Calculated properties

hexagonal tungsten carbide, +1.5% [112̄0] uniaxial strain by PET-OMat-S (machine-learned potential) -> energy difference ΔE with respect to the unstrained lattice 4.364 meV per atom, σ (uniaxial, tension positive) 8.746 GPa